Simulation summary

| compound | symmetry | system | method | result |
|---|---|---|---|---|
| Li6 S2 Se1 | P-62m, No. 189 | - | GGA-PBE | density 2.25 g/cm³; energy above competing phases 71 meV/atom; cohesive energy 3.30 eV/atom |
| Mn7 O12 Y1 | Im-3, No. 204 | - | PBEsol+DMFT at 600 K | mean lasting moment of the Mn atoms by DMFT 3.9 μB |
| ordered Rb$_{0.5}$K$_{0.5}$GeCl$_{3}$ | Pm, No. 6 | - | r2SCAN+rVV10 | computed band gap 3.94 eV |
| Bi1 Hf2 O6 Rb1 | Cm, No. 8 | - | an optimally tuned hybrid (PBE-based, with a spin-orbit correction) | computed excess of the least direct gap over the band gap, by the optimally tuned hybrid 0.00 eV |
| B6 Cl1 K3 O10 | R3m, No. 160 | - | r²SCAN | bulk modulus 57 GPa |
| Be1 F4 Fe1 | Cmcm, No. 63 | - | GGA-PBE | density 3.18 g/cm³; energy above competing phases 53 meV/atom; cohesive energy 4.76 eV/atom |
| As1 Sb1 Te3 | P3$_{1}$, No. 144 | - | r2SCAN+rVV10 | volume 32.4 Å³/atom |
| La1 S4 Y1 | P2$_{1}$, No. 4 | start: r²SCAN | G0W0@r2SCAN | least direct gap by G0W0 from r2SCAN 2.11 eV; excess of the least direct gap over the band gap by G0W0 from r2SCAN 0.74 eV |
| VFeB2 | Pmc21 | - | r²SCAN | net moment 0.58 μB/atom |
| Rb3Ru4P5 | Im-3m | - | r2SCAN+rVV10 | density 4.85 g/cm³; energy above competing phases 99 meV/atom; cohesive energy 4.49 eV/atom; states at Fermi level 0.32 per eV per atom |
| Nb1 Ni2 Sc1 Sn2 | I-42d, No. 122 | - | GGA-PBE | density 7.34 g/cm³; energy above competing phases -107 meV/atom; cohesive energy 5.03 eV/atom |
| perovskite MnVO3 | Pnma | - | r²SCAN | density 5.21 g/cm³; energy above competing phases 51 meV/atom; cohesive energy 5.64 eV/atom; states at Fermi level 0.26 per eV per atom |
| FeVSbO6 | P42nm | - | r²SCAN | volume 10.6 Å³/atom |
| Cs1 Fe1 O2 | Cmce, No. 64 | - | GGA-PBE | density 4.53 g/cm³; energy above competing phases -142 meV/atom; cohesive energy 4.47 eV/atom |
| K2 P2 Pt1 | Cmcm, No. 63 | gap: HSE06, wavelength: 589, thickness: 500 | r2SCAN+rVV10 with independent particles and HSE06's gap, at long wavelengths | long-wave refractive index by independent particles 2.92; long-wave birefringence by independent particles 0.891 |
| Al2SiCN2 | Cmc21 | - | r²SCAN | density 3.24 g/cm³; energy above competing phases 82 meV/atom; cohesive energy 5.95 eV/atom |